Computed values

Formula, Symmetry, Case, Method, Remark, Substitutional energy [eV]
Zn2GaNO2, Cmc21, "Cd substituting for Ga, 1 in 6", DFT-PBEsol, -, 3.87
magnesium aluminum selenide Mg2Al2Se5, "P-3m1, no. 164", "zinc substituting for aluminum (ZnAl), 1 in every 8 substituted", r2SCAN+D3(BJ), -, 1.27
C15 NbCr2, -, "indium substituting for niobium (InNb), 1 in every 8 substituted", DFT-PBEsol, -, 0.50
BaSr2Zn, C2/m, "In substituting for Zn, 1 in 8", PET-OMat-S (machine-learned potential), -, -0.51
InGa2B2P5, "R3m, no. 160", "arsenic substituting for phosphorus (AsP) (site 5 of 5), 1 in every 15 substituted", DFT-PBEsol, -, 0.64
V-Rh-Al compound VRh6Al, "P4/mmm, no. 123", "nickel substituting for rhodium (Ni_Rh) (site 2 of 2), 1 in every 24 substituted", DFT-HSE06, -, 0.46
orthorhombic BeSiN2, Pna21, "Pd substituting for Be, 1 in 8", DFT-HSE06, -, 6.66
GeSi7, R-3m, "Sb substituting for Si (next to 6 Si), 1 in 28", DFT-PBEsol, -, 0.32
Mg-La-Sn compound MgLaSn, "P63/mmc, no. 194", "silver substituting for magnesium (AgMg), 1 in every 12 substituted", DFT-HSE06, doubtful: it includes the strain energy of another functional's geometry, -0.11
Ta2PdS6, C2/m, "Zr substituting for Ta, 1 in 6", rVV10, -, -0.88
skutterudite BaRu4Sb12, -, "platinum substituting for ruthenium (PtRu), 1 in every 8 substituted", PET-OMat-S (machine-learned potential), -, -1.22
wurtzite magnesium telluride, -, "rhenium substituting for magnesium (ReMg), 1 in every 24 substituted", MACE-MPA-0+D3(BJ) (machine-learned potential), -, 5.30
Ti-Zn-In compound TiZnIn2, "P4/mmm, no. 123", "gold substituting for zinc (AuZn), 1 in every 8 substituted", DFT-HSE06, -, -0.55
Ta3Si5C8, Pm, "In substituting for Si (site 3 of 5), 1 in 10", DFT-r2SCAN, -, 1.15
rocksaline MgMoN2, -, "strontium substituting for magnesium (SrMg), 1 in every 8 substituted", r2SCAN+D3(BJ), -, 2.71
YCu2Zn3, P6/mmm, "Pt substituting for Cu, 1 in 12", DFT-r2SCAN, -, -1.41